DFT results

We ran r2SCAN meta-GGA on Rh on Hf's site in amorphous Hf41Si11N48 (mean over sites) (remark: not checked against measurements; a learned potential made the glass; some hops don't start from their lowest state; sites were chosen for an easy hop of the host's atom) and found that its energy barrier for hopping into an adjacent Hf vacancy is 0.87 eV.